{"formula": "Sn4PbGe3", "sg": "Pm", "case": "+2.25% shear strain between [010] and [001]", "xc": "DFT (PBEsol)", "mean distance to the nearest neighbour [Å]": 2.620, "shortest distance from Ge to its first shell of neighbours [Å]": 2.483, "longest distance from Ge to its first shell of neighbours [Å]": 2.704}